{"formula": "BaVNiP2", "sg": "I-4m2", "xc": "vdW-DF-cx", "electronic density of states near the Fermi level (within about 0.2 eV) [states/eV per atom]": 0.473, "spin polarization near the Fermi level [%]": 46.92, "maximum site-projected spin moment [μ_B]": 0.822}
{"formula": "HfTeSe", "sg": "C2/m", "case": "at a pressure of 4 GPa", "xc": "DFT (LDA)", "electronic density of states near the Fermi level (within about 0.2 eV) [states/eV per atom]": 0.207}